Simulation summary

Within DFT (r2SCAN), substitutional Al on the Zr sublattice paired with a single Zr vacancy in orthorhombic ZrAl in Cmcm, no. 63 (remark: not checked against measurements; its lowest form is Al vacancy plus 2 × Al on Zr's site; uses lower magnetic states in which it wasn't relaxed) is found to have a migration volume ΔVm (∥ a) of 8.3 Å³, a Vineyard attempt frequency along a of 4.5 THz and a modulus of the transition state's imaginary vibrational frequency for the jump along the a axis of 1.9 THz.
Within ωB97M-V//ωB97X-D3(BJ), gaseous Nb(NtBu)Br⁻ (anion of: bromo(tert-butylimido)niobium) is found to have a ground-state spin multiplicity (2S + 1) of 4.
the (0001)-oriented HCP Re/HCP Ru heterostructure (bottom-up, ≤ 1% lattice strain, aligned close-packed directions) was studied in DFT-PBEsol (remark: the same calculation in r2SCAN missed its lab check; an idealized interface), where its Wad (Ru on Re) equals 6.31 J/m^2.
germanium (space group Fd-3m) with a substitutional tellurium concentration of 1.4×10²¹ atoms/cm³ (3.12 at.%) (periodically doped with neutral impurities, r2SCAN cell parameters from before doping, excluding SOC, CB edge read at the L point) was studied in TASK on r2SCAN geometries (remark: the same calculation in HSE06 missed its lab check; the band edge that is followed isn't the host's outermost in this method), where its calculated doping-induced band gap change between the host-like band edges equals -0.015 eV.